DFT results

Crystal	Symmetry	System	Theory	Formation energy per atom [eV/atom]
orthorhombic germanium selenide	-	ultrathin sheet, 1-layer-thick film	rev-vdW-DF2	-0.1
rhombohedral BiSbTe₃	R3m, no. 160	ultrathin sheet, 1-layer-thick film	DFT (LDA)	-0.1